Simulation summary

LAK on r2SCAN geometries run on a-InGaZnO4 obtained at a quenching rate of 270 K ps⁻¹, Zn atom (neighbours O at 1.88, 1.88 and 2.00 Å; nearest metal Ga at 3.11 Å; 2.64 Å from the defect) at interstitial H (charge +1; as a hydroxyl; nearest metals Zn at 2.6 Å, In at 2.6 Å, In at 2.7 Å, Ga at 3.4 Å and Ga at 3.4 Å) (remark: such values missed their lab check; a learned potential made the glass) finished: ⁶⁷Zn quadrupolar coupling constant C_Q = 44.9 MHz, η (EFG) = 0.69
LAK on r2SCAN geometries run on amorphous In-Ga-Zn-O (In:Ga:Zn = 1:1:2), Zn atom (bonded to 3 O and 1 H; to 4 O without the defect; 1.84 Å from the defect) at an O vacancy holding two H (charge 0; as two H on metals; the missing O was bonded to 2 In and 2 Zn; nearest metals Zn at 2.1 Å, Zn at 2.2 Å, In at 2.2 Å, In at 2.5 Å and Zn at 3.5 Å) (remark: such values missed their lab check; a learned potential made the glass) finished: ⁶⁷Zn quadrupolar coupling constant C_Q = 35.4 MHz
LAK on r2SCAN geometries run on a-InZnO (In:Zn = 2:1), Zn atom (bonded to 4 O at 1.96 to 2.07 Å), pristine structure from quench run 1 (remark: such values missed their lab check; a learned potential made the glass) finished: ⁶⁷Zn quadrupolar coupling constant C_Q = 20.2 MHz
HSE06 on r2SCAN geometries run on a-GaZnO (Ga:Zn = 1:2), Zn atom (with a share of the trapped electrons; neighbours O at 1.94 and 2.09 Å; nearest metal Zn at 2.36 Å; 2.7 Å from the defect) at interstitial H (charge -1; as a hydroxyl; nearest metals Zn at 2.4 Å, Ga at 2.4 Å, Zn at 2.4 Å, Zn at 2.7 Å and Zn at 2.7 Å) (remark: such values missed their lab check; a learned potential made the glass; metals trap two of the electrons, and in HSE06 such forms are almost never as stable as charge +1; the sign means little, as η is near 1) finished: ⁶⁷Zn quadrupolar coupling constant C_Q = 41.3 MHz, η (EFG) = 0.92